Calculated properties

S_O–O_i in low quartz (SiO2) (charge +1, spin 1/2, about C1 symmetry, nucleus: S with 1 O at 1.57 Å and 1 Si at 2.17 Å, part of the defect and with the most spin) was studied in DFT-HSE06 (remark: the isotropic part lacks core polarization), where its smallest-magnitude principal value of the ³³S hyperfine tensor equals -54.1 MHz, its ³³S principal hyperfine coupling constant of intermediate magnitude equals -60.5 MHz and its ³³S HFC tensor principal component (largest in magnitude) equals 172 MHz.